TiNbN₂ in #164 was studied in DFT-r2SCAN, where its C33 equals 660.7 GPa, its C44 equals 112.5 GPa, its polycrystalline Poisson's ratio ν (Hill average) equals 0.273, its polycrystalline P-wave velocity equals 8.758 km s⁻¹, its transverse acoustic velocity v_T in polycrystalline form equals 4.896 km s⁻¹ and its Debye temperature from elastic constants equals 751.0 K.
YNi₂Si₂ in #139 was studied in DFT-PBEsol, where its C33 equals 238.5 GPa, its C44 equals 88.42 GPa, its polycrystalline Poisson's ratio ν (Hill average) equals 0.284, its polycrystalline P-wave velocity equals 6.434 km s⁻¹, its transverse acoustic velocity v_T in polycrystalline form equals 3.531 km s⁻¹ and its Debye temperature from elastic constants equals 480.0 K.